Compound  Symmetry  Method  Result
monoclinic palladium telluride Pd₅Te  C2/m  r²SCAN  ρλ along the worst axis 15.9 ×10⁻¹⁶ Ω m²
orthorhombic magnesium zinc silicide Mg₁₄ZnSi  Amm2  r²SCAN  ρλ along the worst axis 15.3 ×10⁻¹⁶ Ω m²
tetragonal iron zinc silicide Fe₁₄ZnSi  P4/mmm  r²SCAN  ρλ along the worst axis 13.1 ×10⁻¹⁶ Ω m²; spin polarization P of the electric current 70 %
trigonal Sc₂MgZr₂ intermetallic  P3̄m1  r²SCAN  ρλ along the worst axis 164 ×10⁻¹⁶ Ω m²
orthorhombic Pd₇Pt₂In₃ intermetallic  Fmmm  r²SCAN  ρλ along the worst axis 15.5 ×10⁻¹⁶ Ω m²
Y5Fe2Au  I4/mcm  r²SCAN  ρλ along the worst axis 41.3 ×10⁻¹⁶ Ω m²; spin polarization P of the electric current 26 %
hexagonal magnesium cobalt aluminum silicide Mg₃CoAl₃Si₂  P6̄2m  r²SCAN  ρλ along the worst axis 41.4 ×10⁻¹⁶ Ω m²
orthorhombic HfPSe  Immm  r²SCAN  ρλ along the worst axis 248 ×10⁻¹⁶ Ω m²
monoclinic chromium manganese carbide CrMn₂C  P2₁/m  r²SCAN  ρλ along the worst axis 53.6 ×10⁻¹⁶ Ω m²
monoclinic barium gallium bromide Ba₆GaBr₅  C2/m  r2SCAN+rVV10  ρλ along the worst axis 37.1 ×10⁻¹⁶ Ω m²
tetragonal YPd₁₅Bi₄ intermetallic  P4/mmm  r²SCAN  ρλ along the worst axis 42.9 ×10⁻¹⁶ Ω m²
tetragonal barium tin germanide Ba₅SnGe₂  I4/mcm  r²SCAN  ρλ along the worst axis 499 ×10⁻¹⁶ Ω m²